Task: estimate the rev-vdW-DF2 result for an ultrathin sheet of Ge2Sc2Se5 [P-3m1] (1L nanosheet).
Answer: formation energy -1.01 eV/atom

Experiment gives Ag3PO4 (P-43n) a formation enthalpy of -988.31 kJ/mol.
Q: What does MACE-MPA-0 (machine-learned potential) give for body-centered cubic Ag3PO4?
A: The formation energy is -1.21 eV/atom.

Q: What does PET-OMat-S (machine-learned potential) give for Sn2CuAg5 [Pmm2]?
A: The formation energy is 0.01 eV/atom.

Q: What does r2SCAN+D3(BJ) give for SrB4S7 [Pmn21] (remark: doubtful: it includes the strain energy of another functional's geometry)?
A: The formation energy is -0.93 eV/atom.

In the lab, CoSi (P213) shows a formation enthalpy of -0.52 eV/atom (FeSi type).
Q: What does MACE-MPA-0 (machine-learned potential) give for B20 CoSi?
A: The formation energy is -0.61 eV/atom.

Q: What does DFT-LDA give for AgO4I [I41/a]?
A: The formation energy is -0.25 eV/atom.

Q: What does DFT-LDA give for NaLiNb2Br12 [Pc] (remark: doubtful: it includes the strain energy of another functional's geometry)?
A: The formation energy is -1.49 eV/atom.

Q: What does SevenNet-l3i5 (machine-learned potential) give for Zr2TiHfO8 [P1]?
A: The formation energy is -3.30 eV/atom.

Task: estimate the MACE-MPA-0 (machine-learned potential) result for MoNb [P2/m].
Answer: formation energy -0.06 eV/atom

Task: estimate the GGA-PBE result for Ga2CdZn2GeO8 [Cm].
Answer: formation energy -1.48 eV/atom

Task: estimate the r2SCAN meta-GGA result for Rh3Pt5 [I4/mmm].
Answer: formation energy -0.01 eV/atom

Q: What does GGA-PBEsol give for NbLaPb2S5O [Pmm2]?
A: The formation energy is -1.10 eV/atom.

In experiments on MgTe (wurtzite, P63mc), the formation enthalpy is -209.2 kJ/mol (298 K).
Task: estimate the PBEsol+SOC result for MgTe [F-43m] (remark: doubtful: it includes the strain energy of another functional's geometry).
Answer: formation energy -0.81 eV/atom

Q: What does rSCAN give for CaZn3F8 [Pm-3m] (remark: doubtful: it includes the strain energy of another functional's geometry)?
A: The formation energy is -2.91 eV/atom.

Q: What does GGA-PBE give for SnCdTe2 [R-3m] (remark: doubtful: it includes the strain energy of another functional's geometry)?
A: The formation energy is -0.25 eV/atom.

In experiments on CrB (Cmcm), the formation enthalpy is -75.3 kJ/mol (298.15 K).
Q: What does rev-vdW-DF2 give for CrB [Cmcm] (remark: doubtful: it includes the strain energy of another functional's geometry)?
A: The formation energy is -0.52 eV/atom.

Task: estimate the SevenNet-0 (machine-learned potential) result for NaLi7HfO6 [P1].
Answer: formation energy -2.16 eV/atom

Q: What does BLYP give for TaSi3C4 [P-43m] (remark: doubtful: it includes the strain energy of another functional's geometry)?
A: The formation energy is 0.04 eV/atom.

Q: What does r2SCAN meta-GGA give for Sn2GeSeTe2 [P3m1]?
A: The formation energy is -0.22 eV/atom.

Task: estimate the PBE+D4 result for BaCa2S3 [P-3m1] (remark: doubtful: it includes the strain energy of another functional's geometry).
Answer: formation energy -2.21 eV/atom

Task: estimate the r2SCAN+D3(BJ) result for Nb4S5Te3 [Cm] (remark: doubtful: it includes the strain energy of another functional's geometry).
Answer: formation energy -0.99 eV/atom

Task: estimate the r2SCAN+rVV10 result for an ultrathin sheet of SnTaSe4 [P2/m] (1L nanosheet) (remark: doubtful: it includes the strain energy of another functional's geometry).
Answer: formation energy -0.57 eV/atom

Q: What does r2SCAN+D4 give for Cd4Te3Se [P63mc] (remark: doubtful: it includes the strain energy of another functional's geometry)?
A: The formation energy is -0.58 eV/atom.

Task: estimate the r2SCAN meta-GGA result for Ru2IrNiSi8 [P2/m].
Answer: formation energy -0.36 eV/atom